Calculations on a neutral missing Sr atom in Cu2NiSr (R3m) (32-atom cell, from the pure elements) with PET-MAD-S 1.6 (machine-learned potential) yield a formation energy E_f of 2.90 eV.

With DFT-HSE06, we obtain for neutral O in an interstitial position in PbSr2Ge2 (Cmmm) (30-atom cell) a density of states within about 0.4 eV of the Fermi energy of 0.303 states/eV per atom.

Calculations on a thin (110)-oriented layer of TaInBaO5 (about 11 Å thick (on the ordered crystal's own axes), with Ca for the outermost Ba) with DFT-r2SCAN yield a calculated energy band gap of 3.20 eV.

Calculations on a thin (101)-oriented layer of ZnMo2Ti3 (about 9 Å thick ({310} on the underlying cubic axes)) with DFT-PBEsol yield a WF of 3.46 eV.

With DFT-r2SCAN, we obtain for a neutral Ni vacancy (site 2 of 5) in Fe3Co2Pt2Ni5 (Pmm2) (48-atom cell) an average displacement of first-nearest-neighbor atoms away from the defect site of -0.020 Å and a largest host-atom relaxation distance of 0.088 Å.

Calculations on Al5Co6Ta (Cmmm) with EAM (force field) yield a mean atomic volume of 13.4 Å³/atom.

With DFT-r2SCAN, we obtain for Sn incorporated on the Pt sublattice in L12 Pt3Cr (1 in 24) (remark: doubtful) a total spin moment per cell of 24.9 Bohr magnetons.

Calculations on a neutral missing In atom in In3Ir2Sc3 (P-62m) (24-atom cell) with DFT-r2SCAN yield a density of states within about 0.4 eV of the Fermi energy of 0.598 states/eV per atom.

Calculations on Pb7Se6Te(100) surface (C2/m) (13.6 Å film) with r2SCAN+SOC yield an ionization energy of 4.66 eV.

With DFT-PBEsol, we obtain for VHf4C5 (I4/mmm) a density of states within about 0.4 eV of the Fermi energy of 0.302 states/eV per atom.

Calculations on Co8Al (I4/mmm) with EAM (force field) yield a mean atomic volume of 11.7 Å³/atom.

With DFT-r2SCAN, we obtain for Co incorporated on the Ge sublattice in stannite ZnCu2GeSe4 (I-42m) (1 in 4) (remark: doubtful: the moment doesn't fit the electron count, so bands are partly filled on this k-mesh) a total spin moment per cell of 2.214 Bohr magnetons and a maximum local spin moment of 2.204 Bohr magnetons.

Calculations on TiZr2O4 (Fmmm) with v2-sregTM yield a calculated energy band gap of 0.00 eV.

Calculations on L12 Fe3Ga (Pm-3m) with HSE12 (remark: doubtful: the run may have ended in a false, metastable or unconverged electronic or spin state) yield a density of states within about 0.4 eV of the Fermi energy of 0.510 states/eV per atom and a spin polarization around the Fermi energy of -55.74 %.

Calculations on Ni5Ti (F-43m) with SevenNet-l3i5 (machine-learned potential) yield an enthalpy of formation of -0.28 eV atom⁻¹.

With DFT-r2SCAN, we obtain for Al2Ag5(110) surface (I4/mmm) (10.8 Å film) a density of states within about 0.2 eV of the Fermi energy of 0.335 states/eV per atom.